First-principles data

hexagonal Nb5Si3B (P63/mcm), (11-20) surface plane
functional: r²SCAN
work function: 4.5 eV